DFT results

| Compound | Symmetry | System | Method | Remark | Result |
|---|---|---|---|---|---|
| β-Si₃N₄ | - | Ge_N, on the N site with 3 Si neighbours at a mean 1.73 Å, net spin 1 μB at charge +2 and 0 μB at charge +1 | DD-r2SCAN + one-dimensional multiphonon theory with HSE06 coupling | one charge is never the lowest (negative U); such values missed their lab check badly, and real capture can be far faster | direct multiphonon capture cross-section at 300 K (hole capture at charge +1) 1.1e-21 cm² |
| alpha-quartz SiO₂ | - | Oᵢ, net spin 0 μB at charge 0 and 1 μB at charge -1 | HISS + one-dimensional multiphonon theory with HSE06 coupling | a lower electronic state was found; one vibration describes it poorly; from an extrapolated curve; other routes probably dominate; such values missed their lab check badly, and real capture can be far faster | direct multiphonon capture cross-section at 300 K (electron capture at charge 0) 9.7e-23 cm² |
| zincblende GaAs | - | P_Ga, net spin 0 μB at charge +2 and 1 μB at charge +1 | HISS + one-dimensional multiphonon theory with HSE06 coupling | other routes probably dominate; depends on where the coupling is taken; such values missed their lab check badly, and real capture can be far faster | direct multiphonon capture cross-section at 300 K (hole capture at charge +1) 1.1e-24 cm² |
| m-HfO₂ | - | Cu_Hf, net spin 1 μB at charge -2 and 0 μB at charge -3 | r2SCAN + one-dimensional multiphonon theory with HSE06 coupling | other routes probably dominate; such values missed their lab check badly, and real capture can be far faster | direct multiphonon capture cross-section at 300 K (electron capture at charge -2) 8.5e-22 cm² |
| 4H-SiC | - | V_Si, on the quasi-cubic site of Si, net spin 3 μB at charge -1 and 2 μB at charge -2, in a metastable form at charge -1 | HISS + one-dimensional multiphonon theory with HSE06 coupling | the carrier changes its orbital on the way; from an extrapolated curve; such values missed their lab check badly, and real capture can be far faster | direct multiphonon capture cross-section at 300 K (electron capture at charge -1) 1.9e-19 cm² |
| diamond cubic Si | Fd-3m | vacancy of Si next to interstitial O, net spin 0 μB at charge 0 and 1 μB at charge -1 | HSE06 + one-dimensional multiphonon theory | from an extrapolated curve; such values missed their lab check badly, and real capture can be far faster | direct multiphonon capture cross-section at 300 K (electron capture at charge 0) 7.1e-15 cm²; direct multiphonon capture cross-section at 150 K (electron capture at charge 0) 9.9e-15 cm²; direct multiphonon capture cross-section at 450 K (electron capture at charge 0) 5.4e-15 cm²; direct multiphonon capture coefficient at 300 K (electron capture at charge 0) 1.5e-07 cm³/s; activation energy of the capture cross-section near 300 K (electron capture at charge 0) -0.02 eV |
| indium gallium zinc oxide InGaZnO₄ | P2/m | Hg_Ga, with its cations ordered, net spin 1 μB at charge 0 and 0 μB at charge -1 | r2SCAN + one-dimensional multiphonon theory with HSE06 coupling | from an extrapolated curve; other routes probably dominate; such values missed their lab check badly, and real capture can be far faster | direct multiphonon capture cross-section at 300 K (hole capture at charge -1) 7.6e-17 cm² |
| baddeleyite (ZrO₂) | - | W_Zr, net spin 0 μB at charge +2 and 1 μB at charge +1 | r2SCAN + one-dimensional multiphonon theory with HSE06 coupling | from an extrapolated curve; other routes probably dominate; such values missed their lab check badly, and real capture can be far faster | direct multiphonon capture cross-section at 300 K (electron capture at charge +2) 3.8e-16 cm² |
| hafnium zirconium oxide HfZrO₄ | Pc | Pt_Hf, net spin 0 μB at charge 0 and 1 μB at charge -1 | HISS + one-dimensional multiphonon theory with HSE06 coupling | the host also self-traps holes; other routes probably dominate; depends on where the coupling is taken; such values missed their lab check badly, and real capture can be far faster | direct multiphonon capture cross-section at 300 K (hole capture at charge -1) 1.2e-20 cm² |
| wurtzite GaN | P6₃mc | Oᵢ, net spin 1 μB at charge +1 and 0 μB at charge 0 | r2SCAN + one-dimensional multiphonon theory with HSE06 coupling | the same atoms are lower as another defect; from an extrapolated curve; such values missed their lab check badly, and real capture can be far faster | direct multiphonon capture cross-section at 300 K (hole capture at charge 0) 5.2e-16 cm² |
| hafnon (HfSiO₄) | - | V_Hf, net spin 2 μB at charge +2 and 1 μB at charge +1, in a metastable form at charge +1 | r2SCAN + one-dimensional multiphonon theory with HSE06 coupling | one charge would lose its carrier to a band; from an extrapolated curve; such values missed their lab check badly, and real capture can be far faster | direct multiphonon capture cross-section at 300 K (hole capture at charge +1) 8.5e-22 cm² |
| bixbyite In2O3 | Ia-3 | Li on In's site, on the In site with 6 O neighbours at a mean 2.19 Å, net spin 1 μB at charge -1 and 0 μB at charge -2 | HISS + one-dimensional multiphonon theory with HSE06 coupling | one charge is never the lowest (negative U); the host also self-traps holes; from an extrapolated curve; near or past the s-wave limit, so it only shows fast capture; such values missed their lab check badly, and real capture can be far faster | direct multiphonon capture cross-section at 300 K (hole capture at charge -2) 3.9e-14 cm² |